Mo2Co3Al in P63/mmc by vdW-DF3-opt2 -> density of states N(E) averaged over approximately EF ± 0.4 eV 1.328 states/eV per atom
Y2CoReCSi2 in Cm by PET-OMat-S (machine-learned potential) -> compression modulus 127 GPa